## electron-attachment-induced dissociation of gaseous BrF into F⁻ and a neutral bromine atom
B2GP-PLYP-D3(BJ)//ωB97X-D3(BJ) results
remark: not checked against measurements
thermochemical threshold energy at 0 K: -0.96 eV

## electron-impact ion-pair formation from gas-phase TiCl$_{2}$(NH$_{2}$)$_{2}$ yielding TiCl$_{2}$(NH$_{2}$)⁺ and NH$_{2}$⁻
PBE0-D3(BJ)//ωB97X-D3(BJ) results
remark: not checked against measurements
thermochemical threshold energy at 0 K: 10.88 eV

## gas-phase dissociative electron attachment e⁻ + Ir(hfac)(CO)2 → Ir(hfac)(CO)⁻ + CO, hfac: hexafluoroacetylacetonato
B2GP-PLYP-D3(BJ)//ωB97X-D3(BJ) results
remark: not checked against measurements
thermochemical threshold energy at 0 K: 0.55 eV

## gas-phase dissociative ionization e⁻ + ZnMe(NEt2) → Zn(NEt2) + CH3⁺ + 2 e⁻
PBE0-D3(BJ)//ωB97X-D3(BJ) results
remark: not checked against measurements
thermochemical threshold energy at 0 K: 13.18 eV

## gas-phase dissociative electron attachment e⁻ + Ti(NEtMe) → Ti + NEtMe⁻
CCSD(T)//ωB97X-D3(BJ) results
remark: not checked against measurements; a ground state's spin is unsure
thermochemical threshold energy at 0 K: 2.20 eV

## Br-loss channel forming CH$_{2}$I⁻ in DEA to gaseous CH$_{2}$BrI
r²SCAN-D4//ωB97X-D3(BJ) results
remark: not checked against measurements
thermochemical threshold energy at 0 K: 1.67 eV

## gas-phase dissociative ionization e⁻ + MgCl(OEt) → Mg(OEt)⁺ + Cl + 2 e⁻
CCSD(T)//ωB97X-D3(BJ) results
remark: not checked against measurements
thermochemical threshold energy at 0 K: 12.08 eV

## the gas-phase ion-pair formation e⁻ + TiCpBr → TiBr⁺ + Cp⁻ + e⁻
ωB97M-V//ωB97X-D3(BJ) results
remark: not checked against measurements; unsure, as CCSD(T) disagrees
thermochemical threshold energy at 0 K: 9.74 eV

## TiF$_{3}$⁺ + F + 2e⁻ channel in electron ionization of gaseous TiF$_{4}$
B2GP-PLYP-D3(BJ)//ωB97X-D3(BJ) results
remark: not checked against measurements
thermochemical threshold energy at 0 K: 15.06 eV

## ScCl$_{3}$⁺ + NH$_{3}$ + 2e⁻ channel in electron ionization of gas-phase ScCl$_{3}$(NH$_{3}$)
CCSD(T)//ωB97X-D3(BJ) results
remark: not checked against measurements
thermochemical threshold energy at 0 K: 12.71 eV

## SnHF⁺ + F + 2e⁻ channel in electron ionization of gaseous SnHF$_{2}$
CCSD(T)//ωB97X-D3(BJ) results
remark: not checked against measurements
thermochemical threshold energy at 0 K: 12.91 eV

## gas-phase ion-pair formation e⁻ + HfMe → Hf⁺ + CH3⁻ + e⁻
CCSD(T)//ωB97X-D3(BJ) results
remark: not checked against measurements; an atom's spin-orbit lowering may be too small
thermochemical threshold energy at 0 K: 9.35 eV

## the gas-phase dissociative ionization e⁻ + SiMe(SiH3) → SiMe + SiH3⁺ + 2 e⁻
ωB97M-V//ωB97X-D3(BJ) results
remark: not checked against measurements
thermochemical threshold energy at 0 K: 10.60 eV

## NbBr$_{2}$⁺ + Br + 2e⁻ channel in electron ionization of gaseous NbBr$_{3}$
PBE0-D3(BJ)//ωB97X-D3(BJ) results
remark: not checked against measurements
thermochemical threshold energy at 0 K: 11.55 eV

## gas-phase dissociative ionization e⁻ + Mo(NtBu)(NH2)2 → Mo(NtBu)(NH2) + NH2⁺ + 2 e⁻
ωB97M-V//ωB97X-D3(BJ) results
remark: not checked against measurements; a ground state's spin is unsure
thermochemical threshold energy at 0 K: 14.60 eV

## gas-phase ion-pair formation e⁻ + AlCl(NMe3) → AlCl⁻ + NMe3⁺ + e⁻
CCSD(T)//ωB97X-D3(BJ) results
remark: not checked against measurements
thermochemical threshold energy at 0 K: 8.33 eV

## gas-phase dissociative ionization e⁻ + ReMe4 → ReMe3⁺ + CH3 + 2 e⁻
r²SCAN-D4//ωB97X-D3(BJ) results
remark: not checked against measurements
thermochemical threshold energy at 0 K: 8.91 eV

## the gas-phase dissociative ionization e⁻ + GeMe3F → GeMe3 + F⁺ + 2 e⁻
r²SCAN-D4//ωB97X-D3(BJ) results
remark: not checked against measurements
thermochemical threshold energy at 0 K: 23.22 eV

## gas-phase dissociative ionization e⁻ + Se(NEtMe)(OH) → Se(NEtMe) + OH⁺ + 2 e⁻
r²SCAN-D4//ωB97X-D3(BJ) results
remark: not checked against measurements
thermochemical threshold energy at 0 K: 15.45 eV

## electron-induced ion-pair dissociation of gaseous Fe(CO)$_{4}$(NH$_{3}$) into NH$_{3}$⁺ and Fe(CO)$_{4}$⁻
B2GP-PLYP-D3(BJ)//ωB97X-D3(BJ) results
remark: not checked against measurements; the double hybrid and the other functionals disagree; spin-contaminated
thermochemical threshold energy at 0 K: 10.25 eV

## the gas-phase ion-pair formation e⁻ + SiF2BrI → SiFBrI⁺ + F⁻ + e⁻
ωB97M-V//ωB97X-D3(BJ) results
remark: not checked against measurements
thermochemical threshold energy at 0 K: 10.88 eV

## the gas-phase dissociative electron attachment e⁻ + GaMe2(AsH3) → GaMe(AsH3)⁻ + CH3
r²SCAN-D4//ωB97X-D3(BJ) results
remark: not checked against measurements
thermochemical threshold energy at 0 K: 1.30 eV

## the gas-phase dissociative ionization e⁻ + ZnEt2(py) → ZnEt(py) + C2H5⁺ + 2 e⁻, py: pyridine
ωB97M-V//ωB97X-D3(BJ) results
remark: not checked against measurements
thermochemical threshold energy at 0 K: 10.75 eV

## electron-induced ion-pair dissociation of gaseous BCl$_{2}$(PH$_{3}$) into PH$_{3}$⁺ and BCl$_{2}$⁻
B2GP-PLYP-D3(BJ)//ωB97X-D3(BJ) results
remark: not checked against measurements
thermochemical threshold energy at 0 K: 9.32 eV